Computed values

| formula | symmetry | theory | result | experiment |
|---|---|---|---|---|
| YBiO$_{3}$ | R3c | r2SCAN shifted to the HSE06 gap + spin-orbit coupling | index of refraction at 589 nm for light polarized perpendicular to the c-axis 2.32; refractive index n in the crystallographic c direction at λ = 589 nm 2.27 | - |
| RbFe$_{2}$F$_{6}$ | Pnma | r2SCAN+U shifted to the HSE06 gap | real part of the refractive index for E ∥ a at 589 nm 1.56; refractive index at 589 nm for light polarized along b 1.54; refractive index n in the crystallographic c direction at λ = 589 nm 1.58 | - |
| LiV$_{2}$O$_{2}$F$_{3}$ | Cc | r2SCAN+U shifted to the HSE06 gap | refractive index at 589 nm for light polarized almost perpendicular to the bc plane 1.67; refractive index at 589 nm for light polarized along b 2.08; principal index of refraction at λ = 589 nm with vibration direction 6° from c 2.46 | - |
| Ba4Nb2WO12 | R3m | r2SCAN shifted to the HSE06 gap | index of refraction at 589 nm for light polarized perpendicular to the c-axis 2.23; refractive index n in the crystallographic c direction at λ = 589 nm 2.12 | - |
| BaNdAgS$_{3}$ | Cmcm | r2SCAN+rVV10 shifted to the HSE06 gap | real part of the refractive index for E ∥ a at 589 nm 2.63; refractive index at 589 nm for light polarized along b 2.54; refractive index n in the crystallographic c direction at λ = 589 nm 2.58 | - |
| Ag3TaSe3S | R3m | r2SCAN+rVV10 shifted to the HSE06 gap | index of refraction at 589 nm for light polarized perpendicular to the c-axis 2.58; refractive index n in the crystallographic c direction at λ = 589 nm 2.56 | - |
| CdSe | I4/m | r2SCAN+rVV10 shifted to the HSE06 gap | index of refraction at 589 nm for light polarized perpendicular to the c-axis 2.69; refractive index n in the crystallographic c direction at λ = 589 nm 2.53 | CdSe (hexagonal, P63mc): refractive index = 2.452 (single crystal, at 3390 nm, in the basal plane), refractive index = 2.471 (single crystal, at 3390 nm, along c) |
| CaMo$_{2}$O$_{5}$(SeO$_{3}$)$_{2}$ | P$\bar{1}$ | r2SCAN+rVV10 shifted to the HSE06 gap | refractive index n along b* at 589 nm 2.03; principal index of refraction at λ = 589 nm with vibration direction 8° from c 2.20; RI at 589 nm (vibration direction 14° from a) 2.24 | - |